Task: estimate the r2SCAN+rVV10 result for SrTa4S8 [P-1].
Answer: Fermi-level density of states g(EF) in the presence of SOC 0.37 per eV per atom

Q: What does r2SCAN + spin-orbit coupling give for Na2PdSnF8 [P-1, #2]?
A: The SOC-corrected r2SCAN band gap is 1.64 eV.

Q: What does r2SCAN+U give for Li4UF8 [Pnma, #62]?
A: The magnitude of the spin contribution to the uranium magnetic moment in the presence of SOC is 1.57 μB and the total spin mag. moment incl. SO coupling is 1.90 μB per formula unit.

Q: What does r²SCAN give for Sc6Pd2S [P21/c]?
A: The mean atomic volume is 21.1 Å³/atom.

Task: estimate the r2SCAN+U result for BaHgNiF6 [P-31c, #163].
Answer: formation energy -2.67 eV per atom

Q: What does r²SCAN give for SrAg3Au2 [P6/mmm, #191]?
A: The lightness (L*) is 89, the redness (a*) is -5, the yellowness (b*) is 9 and the CIE 1976 a,b chroma is 10.

Task: estimate the r2SCAN+U result for CsRb2NpCl6 [P21/c, #14].
Answer: Np atomic magnetic moment μ(Np) 3.70 μB

Q: What does r²SCAN give for Y6RhIr5 [Cmmm, #65]?
A: The Y 4d projected DOS at the Fermi level (states/eV per Y atom) is 0.13, the Rh 4d projected DOS at the Fermi level (states/eV per Rh atom) is 0.45 and the Ir 5d projected DOS at the Fermi level (states/eV per Ir atom) is 0.29.